First-principles data

RPBE on rescaled r²SCAN geometries predicts that a free-standing (110) slab, 0.62 nm thick, of Al2Sc [Fd-3m, cubic] (5 atomic layers, symmetric Al termination) (remark: not checked against measurements) has an energy per atom relative to the bulk crystal at 0 K (excess atoms referenced to Al metal) of 0.438 eV per atom and an excess energy per unit nominal surface area at 0 K with metallic aluminum as the reference for surplus atoms of 1.19 J/m2.

DFT-r2SCAN predicts that a free-standing (001) slab, 1.34 nm thick, of Cu3Al [Pmmn, orthorhombic] (a shorter than b, 12 atomic layers, Al/Cu-terminated on both faces, cut 0.77 Å above the next Cu layer) (remark: not checked against measurements) has an energy per atom relative to the bulk crystal at 0 K of 0.161 eV per atom and an excess energy normalized by the nominal surface area at 0 K of 1.44 J/m2.

RPBE on rescaled r²SCAN geometries predicts that a free-standing (101) slab, 1.26 nm thick, of Ru2Al3 [I4/mmm, tetragonal] (21 atomic layers, symmetric Al termination, as-cut d12 = 0.58 Å to the subsurface Al layer) (remark: not checked against measurements) has an energy per atom relative to the bulk crystal at 0 K (excess atoms referenced to Al metal) of 0.211 eV per atom and an excess energy per unit nominal surface area at 0 K with metallic aluminum as the reference for surplus atoms of 1.54 J/m2.

PBEsol on rescaled r²SCAN geometries gives an isolated [2-1-10] wire in vacuum, 1.15 nm in diameter, of Ta2N [P-3m1, trigonal] (modeled as a periodic Ta16N8 cell of 24 atoms) (remark: not checked against measurements) an energy per atom relative to the bulk crystal at 0 K of 0.935 eV per atom and an excess energy normalized by the nominal surface area at 0 K of 3.26 J/m2.

DFT-r2SCAN gives an isolated [110] wire in vacuum, 1.49 nm in diameter, of AuAl2 [Fm-3m, cubic] (modeled as a periodic Al27Au14 cell of 41 atoms) (remark: not checked against measurements; partly reconstructed from the ideal cut) an energy per atom relative to the bulk crystal at 0 K (excess atoms referenced to Au metal) of 0.398 eV per atom and an excess energy per unit nominal surface area at 0 K with metallic gold as the reference for surplus atoms of 1.32 J/m2.

DFT-r2SCAN predicts that an isolated [2-1-10] wire in vacuum, 0.43 nm in diameter, of Al3Ir [P6_3/mmc, hexagonal] (modeled as a periodic Al3Ir cell of 4 atoms) (remark: not checked against measurements; magnetic here, unlike the bulk, perhaps spuriously) has an energy per atom relative to the bulk crystal at 0 K of 1.755 eV per atom and an excess energy normalized by the nominal surface area at 0 K of 1.97 J/m2.

PBEsol on rescaled r²SCAN geometries predicts that a free-standing 1.78 nm thick (0001) film of Re [P63/mmc] (8 atomic layers) (remark: not checked against measurements) has an energy per atom relative to the bulk crystal at 0 K of 0.301 eV per atom and an excess energy normalized by the nominal surface area at 0 K of 2.95 J/m2.

RPBE on rescaled r²SCAN geometries gives an isolated [100] wire in vacuum, 0.42 nm in diameter, of ZrSi2 [Cmcm, orthorhombic] (modeled as a periodic ZrSi2 cell of 3 atoms) (remark: not checked against measurements) an energy per atom relative to the bulk crystal at 0 K of 1.954 eV per atom and an excess energy normalized by the nominal surface area at 0 K of 1.92 J/m2.

RPBE on rescaled r²SCAN geometries predicts that an isolated [110] wire in vacuum, 0.86 nm in diameter, of Al3Ti [I4/mmm, tetragonal] (D0_22, 20-atom repeat unit (Al15Ti5)) (remark: not checked against measurements) has an energy per atom relative to the bulk crystal at 0 K of 0.736 eV per atom and an excess energy normalized by the nominal surface area at 0 K of 1.58 J/m2.

DFT-r2SCAN gives an isolated [0001] wire in vacuum, 0.62 nm in diameter, of Pt2Al3 [P-3m1, trigonal] (modeled as a periodic Al6Pt4 cell of 10 atoms) (remark: not checked against measurements) an energy per atom relative to the bulk crystal at 0 K of 1.146 eV per atom and an excess energy normalized by the nominal surface area at 0 K of 1.80 J/m2.

RPBE on rescaled r²SCAN geometries gives an isolated [2-1-10] wire in vacuum, 1.08 nm in diameter, of NbSi2 [P6_222, hexagonal] (modeled as a periodic Nb10Si20 cell of 30 atoms) (remark: not checked against measurements; partly reconstructed from the ideal cut) an energy per atom relative to the bulk crystal at 0 K of 0.694 eV per atom and an excess energy normalized by the nominal surface area at 0 K of 2.02 J/m2.

PBEsol on rescaled r²SCAN geometries gives an isolated [100] wire in vacuum, 1.95 nm in diameter, of Mo [Im-3m, cubic] (60-atom repeat unit) (remark: not checked against measurements) an energy per atom relative to the bulk crystal at 0 K of 0.669 eV per atom and an excess energy normalized by the nominal surface area at 0 K of 3.39 J/m2.